According to HSE, the Ga_{Si}–H_{i} complex in quartz (silicon(IV) oxide) (space group #154) (+1 charge state, S = 1/2, symmetry close to C1) (remark: HSE06, which gave the structure, may spread the hole too far) has a N↑ − N↓ summed over all Ga atoms of -0.01 electrons, a N↑ − N↓ summed over all H atoms of 0.00 electrons, a N↑ − N↓ summed over all O atoms of 1.02 electrons and a N↑ − N↓ summed over all Si atoms of -0.02 electrons.
At the r²SCAN on HSE06 geometries level, B on Si's site next to S on Si's site in diamond cubic Si (space group Fd-3m) (charge 0, spin 1/2, about C3v symmetry) (remark: probably depends on the cell's size) shows a N↑ − N↓ summed over all B atoms of 0.28 electrons, a N↑ − N↓ summed over all S atoms of 0.02 electrons and a N↑ − N↓ summed over all Si atoms of 0.69 electrons.